Crystal	Symmetry	System	Functional	Result
Fr3Cs3H2F4	C2/m	-	DFT-r2SCAN	mean electronic relative permittivity 2.572; long-wavelength refractive index (mean over directions) 1.604
MoV2N	P4/nmm	-	DFT-r2SCAN	density 7.571 g/cm³; mean distance to the nearest neighbour 2.186 Å; lattice constant a 2.992 Å; lattice constant c 10.38 Å; mean distance from the Mo site to its 5 nearest neighbours 2.173 Å
NbCdBr4	C2/m, No. 12	-	HISS+SOC	density of states within about 0.2 eV of the Fermi level 0.117 states/eV per atom
Ru4Hf3Si	Im-3m	-	DFT-r2SCAN	bulk modulus 226 GPa
In2AlGaNSb3	Pmm2, No. 25	-	DFT (LDA)	highest zone-centre vibration of the computed cell 498.1 cm⁻¹
Pd2SO	Fmmm, No. 69	-	DFT-r2SCAN	bulk modulus 134 GPa
Sc3Pd2Ni	P4/mmm	-	DFT-PBEsol	density of states within about 0.2 eV of the Fermi level 0.621 states/eV per atom
TlHfS2Cl	P2_1/m, No. 11	under uniaxial strain of +1.5% in the [010] direction	evGW@r2SCAN	calculated band gap 3.04 eV